NiRuSi4 (space group R-3m, #166), at 2.5 GPa
functional: DFT (PBEsol)
density of states within about 0.2 eV of the Fermi level: 0.344 states/eV per atom

ZrWN2 (space group P-3m1)
functional: DFT (PBEsol)
density of states within about 0.2 eV of the Fermi level: 0.292 states/eV per atom
mean Fermi velocity: 3.640 10⁵ m/s

PdCo3 (space group C2/m, #12)
functional: BLYP
density of states within about 0.2 eV of the Fermi level: 1.081 states/eV per atom
mean Fermi velocity: 2.843 10⁵ m/s
spin polarisation near the Fermi level: -74.66 %
largest spin moment on one atom: 1.774 μB

MoRuN2 (space group P4/mmm, #123)
functional: DFT-LDA
density of states within about 0.2 eV of the Fermi level: 0.836 states/eV per atom
mean Fermi velocity: 3.447 10⁵ m/s

SnSi2 (space group Imma), on the lattice of GeSi2
functional: r2SCAN meta-GGA
density of states within about 0.2 eV of the Fermi level: 0.094 states/eV per atom

Pb2SiC (space group Cm, #8)
functional: DFT (PBEsol)
density of states within about 0.2 eV of the Fermi level: 0.368 states/eV per atom

Al2TeSe (space group P4/mmm, #123), on the lattice of In2TeSe
functional: DFT-LDA
remark: doubtful
density of states within about 0.2 eV of the Fermi level: 0.567 states/eV per atom
mean Fermi velocity: 6.302 10⁵ m/s

Nb3Ta2N5 (space group C2/m, #12), at 2 GPa
functional: AM05
density of states within about 0.2 eV of the Fermi level: 0.390 states/eV per atom

Zr2Hf2C3N (space group R3m, #160)
functional: LAK
density of states within about 0.2 eV of the Fermi level: 0.144 states/eV per atom

PdAu2In3 (space group P3m1)
functional: DFT (PBEsol)
density of states within about 0.2 eV of the Fermi level: 0.315 states/eV per atom

MoVTiN3 (space group P3m1, #156), at 6 GPa
functional: DFT (PBEsol)
density of states within about 0.2 eV of the Fermi level: 0.490 states/eV per atom

TaP (space group P-6m2)
functional: DFT-LDA
density of states within about 0.2 eV of the Fermi level: 0.150 states/eV per atom

InAgBa6 (space group P-6m2, #187), at 1.5 GPa
functional: PBE+SOC
density of states within about 0.2 eV of the Fermi level: 1.351 states/eV per atom

W2Zr2C3 (space group R3m, #160), -0.5% biaxial strain in the (0001) plane
functional: WC
density of states within about 0.2 eV of the Fermi level: 0.430 states/eV per atom

TaVC2 (space group P-6m2)
functional: DFT-LDA
density of states within about 0.2 eV of the Fermi level: 0.437 states/eV per atom

ReMoS2Se2 (space group P-6m2, #187), +1.2% biaxial strain in the (0001) plane
functional: DFT (PBE)
density of states within about 0.2 eV of the Fermi level: 0.441 states/eV per atom

Ni3RuGe2Si2 (space group Pm, #6)
functional: DFT (PBE)
density of states within about 0.2 eV of the Fermi level: 0.253 states/eV per atom

NiCoSi4 (space group R-3m, #166), +0.75% uniaxial strain along [0001]
functional: DFT (PBEsol)
density of states within about 0.2 eV of the Fermi level: 0.180 states/eV per atom
energy relative to the unstrained cell: 0.622 meV/atom
uniaxial stress, positive in tension: 2.171 GPa

SnSi7 (space group P3m1, #156)
functional: r2SCAN+rVV10
density of states within about 0.2 eV of the Fermi level: 0.063 states/eV per atom

Ta2B (space group I4/mcm, #140)
functional: revTPSS
density of states within about 0.2 eV of the Fermi level: 0.463 states/eV per atom

NiCo4Ru5 (space group P4/mmm, #123), on the lattice of Fe5Co4Ni
functional: DFT (PBEsol)
remark: doubtful
density of states within about 0.2 eV of the Fermi level: 1.516 states/eV per atom
spin polarisation near the Fermi level: -47.93 %

VTiC2 (space group P4/mmm, #123), on the lattice of TiNbC2
functional: DFT (PBE)
density of states within about 0.2 eV of the Fermi level: 0.519 states/eV per atom
mean Fermi velocity: 3.710 10⁵ m/s
Drude plasma energy (mean over directions): 4.468 eV
Drude plasma energy (in the basal plane): 4.164 eV
Drude plasma energy (along c): 5.021 eV
resistivity times mean free path, ρλ (mean over directions): 10.21 10⁻¹⁶ Ω m²

ZnPd (space group Pm-3m, #221), on the lattice of AuZn
functional: DFT-LDA
density of states within about 0.2 eV of the Fermi level: 0.447 states/eV per atom
mean Fermi velocity: 6.423 10⁵ m/s
elastic constant C11: 88.73 GPa
elastic constant C12: 103.3 GPa
elastic constant C44: 56.40 GPa

Sr2TaSnO6 (space group P4/mmm)
functional: DFT (PBE)
remark: doubtful
density of states within about 0.2 eV of the Fermi level: 0.123 states/eV per atom